Computed values

Within DFT (LDA), SiBr₄ (silicon tetrabromide) (space group P2₁/c) (+1.5% biaxial strain in the (100) plane) is found to have a m_e* of 0.79 m0.

Within DFT-r2SCAN, Ba₂SrTi₃O₉ (space group Pm) (+1.2% biaxial strain in the (001) plane) is found to have a m_e* of 0.67 m0.

Within DFT-PBE, SnSiO₄ (space group C2) (at 4.5 GPa) is found to have a m_e* of 0.56 m0.

Ga4PAs2Sb (space group Pmm2) was studied in DFT-r2SCAN (remark: doubtful), where its m_e* equals 0.06 m0.